| crystal | space group | case | theory | remark | substitution energy [eV] |
|---|---|---|---|---|---|
| stibnite diantimony trisulfide | Pnma | substitutional In on the Sb site (5-fold site), 1 in 16 | vdW-DF-cx | doubtful: it includes the strain energy of another functional's geometry | -0.27 |
| Ni2PTe2 | P63/mmc | Pt substituting for Ni, 1 in 12 | rVV10 | - | -0.01 |
| Sc8As3PSe4 | R-3m | Cl substituting for Se (site 1 of 2), 1 in 8 | hybrid DFT (HSE06) | - | 0.91 |
| MgCd$_{5}$S$_{6}$ | R3 | substitutional Zn on the Cd site (site 3 of 3), 1 in 20 | r2SCAN-L | doubtful: it includes the strain energy of another functional's geometry | -0.18 |